DFT results

formula; case; method; distance between Bi and its 4 nearest Ge neighbours [Å]; k_stretch(Bi–Ge) for the 4 nearest Ge atoms [eV/Å²]
germanium; substitutional Bi (Bi(Ge)), q = +1; HSE06; 2.68; 6.8